Calculated properties

thermal ALD of Rh on Rh(211) from Rh(acetylacetonate)(CO)2, followed by NH3, doses: 10 Pa for 2 s then 100 Pa for 10 s, with 5 s purges, acac: acetylacetonate by a mean-field microkinetic model on optB88-vdW//rev-vdW-DF2 (worse than guessing on published processes) (remark: this model missed its lab check; every site acts as a step edge in the model; the precursor already loosens a ligand as it lands; the model has no sink for the precursor's carbon, so any that stays limits growth; no sign that the precursor is stable; saturation is unsure, as dense layers rebuild the surface) → maximum deposition temperature within the ALD window, scanned from 50 to 400 °C 400 °C
thermal ALD Ru (substrate: Ru(0001), precursor: Ru(EtCp)2, first reactant: O2, second reactant: CH3OH), doses: 10 Pa for 2 s then 100 Pa for 10 s then 100 Pa for 10 s, with 5 s purges by a mean-field microkinetic model on optB88-vdW//rev-vdW-DF2 (worse than guessing on published processes) (remark: this model missed its lab check; the model has no sink for the precursor's carbon, so any that stays limits growth; no sign that the precursor is stable) → maximum deposition temperature within the ALD window, scanned from 50 to 400 °C 400 °C